When an O atom (bonded to 1 In and 2 Ga at 1.83 to 2.16 Å) in a-InGaZnO4 (low density, 5.53 g/cc) (melt-quench model no. 4, without defects) is calculated with r²SCAN with semicore states (remark: such values missed their lab check; a learned potential made the glass), the electric quadrupole coupling constant C_Q of the O-17 nucleus is 3.86 MHz.